Calculated properties

formula & symmetry & case & method & result \\
\hline
cubic CoAl & Pm-3m & at the lattice parameters of HfCo & PBEsol & mean distance to the nearest neighbour 2.692 Å; mean distance from the Al site to its 8 nearest neighbours 2.692 Å \\
Al$_2$TeSe & - & sheet & r²SCAN & mean distance to the nearest neighbour 2.553 Å; height between the outermost atoms 4.968 Å; lattice constant a 3.929 Å; mean distance from the Al site to its 4 nearest neighbours 2.569 Å \\
tetragonal TiO$_2$ & P4$_2$/mnm & at the lattice parameters of HfO$_2$ & PBEsol & mean distance to the nearest neighbour 2.049 Å; mean distance from the Ti site to its 6 nearest neighbours 2.073 Å \\
PtZrS$_3$Se & - & sheet & PBE & mean distance to the nearest neighbour 2.455 Å; height between the outermost atoms 3.127 Å; lattice constant a 3.653 Å; lattice constant b 6.051 Å; mean distance from the Zr site to its 6 nearest neighbours 2.598 Å \\
rhombohedral CdHgC$_2$O$_6$ & R-3 & biaxially strained by +4.5% in the (0001) plane, cell otherwise fixed & PBE & mean distance to the nearest neighbour 1.540 Å; shortest distance from Hg to its first shell of neighbours 2.526 Å; longest distance from Hg to its first shell of neighbours 2.526 Å \\
rhombohedral Sn$_4$S$_5$Se$_3$ & R3m & -2.25% strain along the [1-100] axis, no transverse cell relaxation & r²SCAN & mean distance to the nearest neighbour 2.599 Å; shortest distance from Sn to its first shell of neighbours 2.557 Å; longest distance from Sn to its first shell of neighbours 2.704 Å \\
Cd3In2O6 & Cm & on the lattice of Cd3Ga2O6 & PBEsol & mean distance to the nearest neighbour 2.070 Å; mean distance from the In site to its first shell of neighbours 2.086 Å \\
MgScGaSnN4 & Pm & +3.6% biaxial strain in the (100) plane, other dimensions held & PBEsol & mean distance to the nearest neighbour 2.057 Å; shortest distance from N to its first shell of neighbours 1.959 Å; longest distance from N to its first shell of neighbours 2.204 Å \\
tetragonal GaInAs$_2$ & P-4m2 & at the lattice parameters of InGaP$_2$ & PBE & mean distance to the nearest neighbour 2.449 Å; mean distance from the As site to its 4 nearest neighbours 2.484 Å \\
rutile CrO$_2$ & - & +1.5% strain along the [001] axis, no transverse cell relaxation & PBEsol & mean distance to the nearest neighbour 1.890 Å; shortest distance from O to its first shell of neighbours 1.890 Å; longest distance from O to its first shell of neighbours 1.907 Å \\
tetragonal Th$_2$N$_2$Se & I4/mmm & at the lattice parameters of Th$_2$N$_2$Te & r²SCAN & mean distance to the nearest neighbour 2.605 Å; mean distance from the Se site to its 22 nearest neighbours 3.872 Å \\
LuSi2TaO8 & I-4 & +2.4% biaxial strain in the (001) plane, other dimensions held & PBE & mean distance to the nearest neighbour 1.770 Å; shortest distance from O to its first shell of neighbours 1.684 Å; longest distance from O to its first shell of neighbours 1.693 Å \\
orthorhombic GaIn$_2$P$_3$ & Imm2 & [010]–[001] shear strain: +2.25% & PBEsol & mean distance to the nearest neighbour 2.419 Å; shortest distance from P to its first shell of neighbours 2.346 Å; longest distance from P to its first shell of neighbours 2.555 Å \\
trigonal VTiBa$_2$S$_6$ & P-3m1 & +1.5% strain along the [11-20] axis, no transverse cell relaxation & PBEsol & mean distance to the nearest neighbour 2.564 Å; shortest distance from Ba to its first shell of neighbours 3.336 Å; longest distance from Ba to its first shell of neighbours 3.442 Å \\
cubic TiSrO$_3$ & Pm-3m & biaxially strained by +1.6% in the (001) plane, cell otherwise fixed & LDA & mean distance to the nearest neighbour 2.108 Å; shortest distance from Sr to its first shell of neighbours 2.753 Å; longest distance from Sr to its first shell of neighbours 2.774 Å \\
Co3Au3Sn2 & Amm2 & -3% uniaxial strain along [100], other dimensions held & PBEsol & mean distance to the nearest neighbour 2.558 Å; shortest distance from Sn to its first shell of neighbours 2.592 Å; longest distance from Sn to its first shell of neighbours 2.865 Å \\
orthorhombic GaAlCu$_6$ & Pmm2 & at the lattice parameters of Cu$_6$AlSn & PBEsol & mean distance to the nearest neighbour 2.610 Å; mean distance from the Ga site to its 12 nearest neighbours 2.638 Å \\
PbZrBr6 & - & sheet, -3% biaxial strain in its plane & r²SCAN & mean distance to the nearest neighbour 2.684 Å; height between the outermost atoms 3.136 Å; shortest distance from Pb to its first shell of neighbours 2.992 Å; longest distance from Pb to its first shell of neighbours 2.992 Å \\
trigonal In$_4$Te$_2$SeS & P3m1 & biaxially strained by -3% in the (0001) plane, cell otherwise fixed & PBE+D3(BJ) & mean distance to the nearest neighbour 2.691 Å; shortest distance from Se to its first shell of neighbours 2.655 Å; longest distance from Se to its first shell of neighbours 2.655 Å \\
orthorhombic Sn$_2$NiCu$_4$Ag & Amm2 & biaxially strained by +1% in the (100) plane, cell otherwise fixed & PBEsol & mean distance to the nearest neighbour 2.640 Å; shortest distance from Ni to its first shell of neighbours 2.660 Å; longest distance from Ni to its first shell of neighbours 2.909 Å \\
MgCdZnO3 & P3m1 & +1.5% uniaxial strain along [1-100], other dimensions held & PBE & mean distance to the nearest neighbour 2.197 Å; shortest distance from Mg to its first shell of neighbours 2.156 Å; longest distance from Mg to its first shell of neighbours 2.184 Å \\
monoclinic Al$_2$ZnGeN$_4$ & Pm & at the lattice parameters of ZnAl$_2$SnN$_4$ & PBEsol & mean distance to the nearest neighbour 1.916 Å; mean distance from the Ge site to its 4 nearest neighbours 1.929 Å \\
orthorhombic Mo$_2$W & Fmmm & at the lattice parameters of NbMo$_2$ & PBE & mean distance to the nearest neighbour 2.766 Å; mean distance from the W site to its 8 nearest neighbours 2.778 Å \\
trigonal TiSe$_2$ & P-3m1 & at the lattice parameters of TiS$_2$ & PBE+D3(BJ) & mean distance to the nearest neighbour 2.490 Å; mean distance from the Se site to its 3 nearest neighbours 2.490 Å \\
GaBi & P4/nmm & on the lattice of InBi & PBEsol & mean distance to the nearest neighbour 3.002 Å; mean distance from the Ga site to its 12 nearest neighbours 3.484 Å \\
AlGaO3 & R3c & +1% uniaxial strain along [0001], other dimensions held & PBEsol & mean distance to the nearest neighbour 1.892 Å; shortest distance from O to its first shell of neighbours 1.884 Å; longest distance from O to its first shell of neighbours 2.098 Å \\
orthorhombic AlSc$_2$N$_3$ & Immm & [001]–[100] shear strain: +2.25% & PBEsol & mean distance to the nearest neighbour 2.099 Å; shortest distance from Sc to its first shell of neighbours 2.140 Å; longest distance from Sc to its first shell of neighbours 2.254 Å \\
Sb$_4$S$_3$Te$_3$ & - & sheet & PBEsol & mean distance to the nearest neighbour 2.751 Å; height between the outermost atoms 7.678 Å; lattice constant a 4.037 Å; lattice constant b 6.889 Å; mean distance from the Sb site to its 6 nearest neighbours 2.911 Å \\
rhombohedral SnZn$_2$SiO$_6$ & R3 & biaxially strained by +2.4% in the (0001) plane, cell otherwise fixed & PBEsol & mean distance to the nearest neighbour 1.897 Å; shortest distance from Zn to its first shell of neighbours 1.980 Å; longest distance from Zn to its first shell of neighbours 2.267 Å \\
LiF & - & +1% strain along the [001] axis, no transverse cell relaxation & PBE & mean distance to the nearest neighbour 2.030 Å; shortest distance from Li to its first shell of neighbours 2.030 Å; longest distance from Li to its first shell of neighbours 2.050 Å \\
CdSeMoO$_6$ & - & sheet, both in-plane lattice constants changed by +1% & r²SCAN & mean distance to the nearest neighbour 1.807 Å; height between the outermost atoms 7.778 Å; shortest distance from Mo to its first shell of neighbours 1.700 Å; longest distance from Mo to its first shell of neighbours 1.900 Å \\
Hg2SSe & R3m & on the lattice of Pb2SSe & LDA & mean distance to the nearest neighbour 2.496 Å; mean distance from the Hg site to its 6 nearest neighbours 3.131 Å \\